Simulation summary

crystal  symmetry  method  elastic tensor component C44 [GPa]  elastic tensor component C55 [GPa]  elastic tensor component C66 [GPa]  elastic tensor component C15 [GPa]  elastic tensor component C25 [GPa]  elastic tensor component C35 [GPa]
monoclinic In2Zn2Sr3  C2/m  DFT-r2SCAN  28.8  17.4  12.8  6.9  -3.8  5.9